Q: What does RPBE on rescaled PBEsol geometries give for the solute Al on the (111) surface of Cu (space group Fm-3m) (unreconstructed, with the B step (close-packed, with a triangular microfacet), on the vicinal (332) surface with terraces 11.7 Å wide, one Al per 7.6 Å of step) (remark: not checked against measurements; sensitive to the k-mesh; the binding is too near zero to tell its sign)?
A: The binding energy to the step (from its best terrace site to its best step site, positive if it gathers at steps) is -0.03 eV, the change in the step energy per length (on moving the Al from the terrace to the step) is 4 meV/Å, the log10 of the ratio of its best step site's occupancy to its best terrace site's (dilute Boltzmann estimate at 25 °C) is -0.5, the log10 of the ratio of its best step site's occupancy to its best terrace site's (dilute Boltzmann estimate at 200 °C) is -0.3 and the log10 of the ratio of its best step site's occupancy to its best terrace site's (dilute Boltzmann estimate at 400 °C) is -0.2.